Computed values

Task: estimate the HSE06+SOC result for electrons in C12H6N4O2Zn (Pc).
Answer: maximum power factor per unit relaxation time (PF/τ) at 300 K 7.8 ×10¹⁰ W/(m K² s), maximum power factor per unit relaxation time (PF/τ) at 600 K 7.6 ×10¹⁰ W/(m K² s) and maximum power factor per unit relaxation time (PF/τ) at 900 K 6.6 ×10¹⁰ W/(m K² s)

Q: What does r²SCAN give for tetragonal Cd₂OS (I4̄2d)?
A: The dω_max/dP is 8.9 cm-1/GPa, the Gruneisen parameter of the highest phonon mode is 1.67, the minimum Grüneisen coefficient of vibrational modes with wavenumbers of at least 50 cm-1 is -2.8 and the B is 81 GPa.

Task: estimate the r²SCAN and HSE06 result for Ag2Cr2GeS6 (C2/m).
Answer: low-frequency dielectric constant 9.5

Measurements on Be2C (Fm-3m) find a refractive index of 2.635.
Q: What does HSE give for cubic Be₂C (Fm3̄m)?
A: The ε_∞ is 6.50, the refractive index is 2.55, the birefringence δ is 0.000, the normal-incidence reflectivity from ε_∞ is 0.190 and the α_e is 3.12 Å³ per formula unit.